First-principles data

* amorphous In-Ga-Zn oxide (In:Ga:Zn = 2:3:1), Zn atom (bonded to 4 O and 1 H; to 4 O without the defect; 1.92 Å from the defect) at an O vacancy holding one H (charge +1; as H on metal; the missing O was bonded to 1 In, 1 Ga and 1 Zn; nearest metals In at 1.7 Å, Zn at 2.1 Å, Ga at 2.4 Å, In at 3.2 Å and In at 3.4 Å): r2SCAN (remark: not checked against measurements; a learned potential made the glass; includes a lasting rearrangement of the glass; without the cell's charged background, about 0.2 eV higher per unit of positive charge; with the core hole its sign may differ) initial-state Zn 1s binding-energy shift (relative to its element's mean in the defect-free film) -0.05 eV, initial-state Zn 1s binding-energy shift (relative to the same atom without the defect) 0.13 eV
* SiO2 on pseudomorphic Si0.75Ge0.25(110) with the in-plane lattice constant of Si, Si dangling bond (backed by three Si, a centre of the Pb family) near the interface, 0.7 Å into the Si0.75Ge0.25 from interface 2, total charge 0, reaction: Si-H + H2O → Si-OH + H2: HISS (remark: one path at one site in one model; the bonds that change differ from those named; the reactants have a lower arrangement; not checked against measurements) energy of the initial state relative to the neutral passivated site alone and H2O in the gas 0.61 eV
* superlattice built from repeated rutile TiO2/GeO2 (101) bilayers, stress-free stack of alternating 3- and 1-cation-plane slabs, P21/c, ideal rutile coordinate system, evaluated for one domain at 0 K and constant strain: PBEsol (remark: the same calculation in r2SCAN+rVV10 missed its lab check; undoped rutile TiO2 comes out much too soft) mean static permittivity 144, static permittivity normal to the layers 61.3, static permittivity along a 192, static permittivity along b 97.1, static permittivity along c 142
* WN [Pm-3m], Cr interstitial defect (Cr_i): r2SCAN (remark: not checked against measurements) solution energy (against bulk Cr) -0.95 eV
* reaction Ti(C6H6)2* → Ti(cyclo[CCHCHCHCHCH])(C6H6)* + H* on Si-terminated C54-TiSi2(111) precovered with 8.8 Cl per nm², supercell area of 1.82 nm²: RPBE//rev-vdW-DF2 (remark: the layer has a lower arrangement that the search missed; the barrier may be far too high, as the path may not begin at the reactant's lowest pose; the surface itself rearranges; the layer rearranges into a higher form than its reference, and a lower one may exist; may include a further rebuilding of the surface; any barrier to entering the layer is left out; only an estimate, as no saddle converged) energy of the transition state relative to the gas-phase reactant 1.71 eV
* anatase TiO2 co-doped with 1 Lu on Ti and 1 F on O sites per 16 formula units, lowest-energy config. found, stress = 0, SG Pm, ideal anatase axes a ≤ b: PBEsol on r2SCAN+rVV10 geometries (remark: not checked against measurements) mean Born effective charge of Ti along a 6.30 e, mean Born effective charge of Ti along b 6.46 e, mean Born effective charge of Ti along c 5.60 e, mean Born effective charge of Lu along a 3.70 e, mean Born effective charge of Lu along b 4.44 e, mean Born effective charge of Lu along c 4.13 e
* bilayer of GaSe-type GaInSe2 (Se-Ga-In-Se from the bottom) in AbbA CbbC stacking, site letters run upward through the stack, cations lowercase and anions uppercase: rev-vdW-DF2 with spin-orbit coupling (remark: not checked against measurements) valence band maximum relative to the vacuum above (at 0.19 of the way from Γ to K) -5.893 eV, share of the valence band maximum on layer 1 from the bottom 38 %, share of the valence band maximum on layer 2 from the bottom 62 %, conduction band minimum relative to the vacuum above (at Γ) -5.018 eV, share of the conduction band minimum on layer 1 from the bottom 59 %, share of the conduction band minimum on layer 2 from the bottom 41 %
* amorphous multicomponent oxide with In, Ga and Zn cations in a mole ratio of 1:4:1, O atom (of a hydroxyl; neighbours Ga at 1.97 Å (which has 5 O), Ga at 2.03 Å (5 O); H at 0.976 Å; 0.98 Å from the defect) at interstitial H (charge +1; as a hydroxyl; nearest metals Ga at 2.5 Å, Ga at 2.5 Å, Ga at 2.7 Å, Ga at 2.7 Å and Ga at 2.8 Å), 1 eV broadening, energies calibrated against the measured ZnO peak: r2SCAN with half a core hole (remark: such values missed their lab check; a learned potential made the glass) onset of the O K-edge absorption (where the cross-section reaches 0.25 Mb) 534.27 eV, centroid of the O K-edge absorption (over 528 to 548 eV) 540.54 eV, peak energy of the O K-edge absorption (1st of 3 peaks) 536.2 eV, peak energy of the O K-edge absorption (2nd of 3 peaks) 539.7 eV, peak energy of the O K-edge absorption (3rd of 3 peaks) 544.1 eV